Simulation summary

According to rev-vdW-DF2, an ordered monolayer of the alcohol C18H38O (R-OH → RO* + ½ H2, R = octadecyl) on adsorbate-free Cu(111) surface (3.64 molecules per nm², 1 per cell) (remark: this kind of calculation missed its lab check) has a monolayer height, measured from the uncoated surface's highest atom to the molecules' highest atom with H omitted of 17.1 Å.
According to rev-vdW-DF2, an ordered monolayer of the thiol C18H38S (R-SH → RS* + H*, R = octadecyl, H* on a surface anion) on bare rutile SnO2(110) (2.33 molecules per nm², 1 per cell) (remark: this kind of calculation missed its lab check; sensitive to the slab's thickness) has a monolayer height, measured from the uncoated surface's highest atom to the molecules' highest atom with H omitted of 10.5 Å.
According to rev-vdW-DF2, an ordered monolayer of the silanetriol C12H25F3O3Si (O-H* + R-Si(OH)3 → O-Si(OH)2R* + H2O, R = 12,12,12-trifluorododecyl) on α-quartz SiO2(0001) with 9.7 geminal silanols per nm² (4.87 molecules per nm², 1 per cell) (remark: this kind of calculation missed its lab check; the silanes aren't cross-linked; includes a rearrangement of the surface) has a monolayer height, measured from the uncoated surface's highest atom to the molecules' highest atom with H omitted of 16.2 Å.
At the rev-vdW-DF2 level, an ordered monolayer of the carboxylic acid C5H10O2 (R-COOH → RCOO* + H*, R = butyl, H* on a surface anion) on clean (101) facet of anatase-phase TiO2 (3.45 molecules per nm², 2 per cell) (remark: this kind of calculation missed its lab check) shows a monolayer height, measured from the uncoated surface's highest atom to the molecules' highest atom with H omitted of 4.4 Å.